At the r2SCAN+rVV10 level, a Sb6Te13(0001) slab (R-3m) shows a surface energy per unit area of 0.2 J/m2.